First-principles data

DFT (PBEsol) predicts that the band of the Al-O stretch of OH bonded to Al and In (mixed with the symmetric Al-C stretch of CH3 bonded to Al; 2 modes per cell) at the reacting site after the step O-H* + AlMe3 → O-AlMe2* + CH4 on a-InGaZnO₄ with 6.9 surface OH sites per nm² (1.2 nm² cell) (remark: one small patch, and a learned potential made the glass; the product may have lower forms) has a mean internuclear distance r of the bonds taking part in the stretch of 1.865 Å.

rev-vdW-DF2 predicts that the band of the Si-H stretch of SiH bonded to two Cl and N (one mode per cell) at the reacting site after the step N-H* + SiHCl3 → N-SiHCl2* + HCl on β-Si₃N₄(0001) functionalized with NH₂ at 6.0/nm² and NH at 6.0/nm² (1.5 nm² cell) (remark: the product may have lower forms) has a mean internuclear distance r of the bonds taking part in the stretch of 1.483 Å.

DFT (PBEsol) gives the band of the antisymmetric C-H stretch of CH3 bonded to Ga (4 modes per cell) at the reacting site after the step O-SiMe3* + GaMe3 → O-GaMe2* + SiMe4 (earlier: SiMe3(NMe2) binds at O-H and loses NMe2 as HNMe2) on OH-terminated α-cristobalite SiO₂(101) with 4.9 single Si-OH groups per nm² (1.6 nm² cell) (remark: the product may have lower forms) a mean internuclear distance r of the bonds taking part in the stretch of 1.102 Å.

rev-vdW-DF2 gives the band of the Si-H stretch of SiH2 bonded to Cl and Ge (the higher in wavenumber of 2 such; one mode per cell) at the reacting site after the step SiH2Cl2(g) → SiH2Cl* + Cl* (at two bonded surface atoms (bare Si and bare Ge)) on Si(110) with adsorbed H covering the rest of the surface (1.3 nm² cell) (remark: the product may have lower forms) a mean internuclear distance r of the bonds taking part in the stretch of 1.488 Å.

r2SCAN+rVV10 gives the band of the symmetric Mo-Si stretch of SiH bonded to four Mo (one mode per cell) at the reacting site after the step SiH2* → SiH* + H* (earlier: SiH4 dissociates at its bond to H, then the fragment gives H to the face) on bare Mo(110) (1.1 nm² cell) (remark: the product may have lower forms) a mean internuclear distance r of the bonds taking part in the stretch of 2.574 Å and a bond-projected interatomic force constant in Cartesian coordinates of 5.5 eV/Å².

rev-vdW-DF2 predicts that the band of the S-H stretch of SH bonded to Ge and Hf (one mode per cell) at the reacting site after the step S-H* + HfCl4 → S-HfCl3* + HCl on (2×1)-reconstructed Ge(100) surface with each dimer capped by one SH and one H and all SH on the same side of the row (1.3 nm² cell) (remark: the product may have lower forms) has a mean internuclear distance r of the bonds taking part in the stretch of 1.361 Å.

r2SCAN+rVV10 predicts that the band of the Mo-F stretch of F bonded to Mo and Rh (mixed with the skeletal bend at Rh bonded to F and 9 Rh; the lower in wavenumber of 2 such; one mode per cell) at the reacting site after the step MoF6 → MoF5* + F* on clean Rh(111) (1.0 nm² cell) (remark: the product may have lower forms) has a mean internuclear distance r of the bonds taking part in the stretch of 2.037 Å, a bond-projected interatomic force constant in Cartesian coordinates of 6.1 eV/Å² and a share of the assigned vibration in the band of 64 %.

r2SCAN+rVV10 gives the band of the Hf-Cl stretch of Cl bonded to Hf and Ti (2 modes per cell) at the reacting site after the step HfCl4 → HfCl3* + Cl* on bare (100) facet of TiN (1.2 nm² cell) (remark: the product may have lower forms) a mean internuclear distance r of the bonds taking part in the stretch of 2.371 Å and a bond-projected interatomic force constant in Cartesian coordinates of 11.6 eV/Å².